crystal, space group, method, formation energy per atom [eV per atom]
triclinic AgBi15F32O8, #1, r²SCAN+rVV10, -2.31